Bi₂GeTe₅ in P1̄ by r2SCAN+rVV10 -> theoretical density 6.62 g/cm3, ΔE vs. competing phases 121 meV atom⁻¹, crystal binding energy relative to isolated atoms 2.79 eV per atom